| formula | symmetry | functional | result |
|---|---|---|---|
| NaLiCaMgP2 | No. 156 | DFT-r2SCAN | modulus of elasticity in shear 39 GPa; Young modulus 93 GPa |
| (0001)-oriented 2H-molybdenum disulfide surface | No. 194 | r2SCAN+D4 | E_surf 0.17 J/m² |
| HfNb8Cd9 | No. 38 | DFT-r2SCAN | mean atomic volume 20.1 Å³/atom |
| erbium chloride (ErCl3) | No. 58 | r2SCAN+rVV10 | modulus of elasticity in shear 13 GPa; Young modulus 32 GPa |